Simulation summary

When an Ir-for-Hf substitution (Ir_{Hf}) in m-HfO2 (charge 0, spin 1/2, about C1 symmetry, nucleus: Ir with 6 O at 1.94 to 2.13 Å, part of the defect and with the most spin) is calculated with r2SCAN on HSE06 geometries, the net spin within the atom's Voronoi cell is 0.709 electrons.

When substitutional Sn adjacent to interstitial Cr (Sn_{Si}–Cr_{i}) in Si (charge +1, spin 5/2, about C2v symmetry, nucleus: Si with 3 Si at 2.32 to 2.39 Å, 1 Cr at 2.51 Å and 1 Sn at 2.61 Å, 2.51 Å from the atom with the most spin, mean of 2 alike) is calculated with r2SCAN on HSE06 geometries, the net spin within the atom's Voronoi cell is 0.108 electrons.

We ran r2SCAN on HSE06 geometries on Ti on Si's site next to interstitial F in 4H-SiC (P63mc) (4H polytype, charge 0, spin 1/2, on the quasi-cubic site of Si, about Cs symmetry, nucleus: C with 4 Si at 1.86 to 1.89 Å, 3.86 Å from the atom with the most spin, mean of 2 alike) (remark: this charge is never the stable one) and found that its net spin within the atom's Voronoi cell is 0.009 electrons.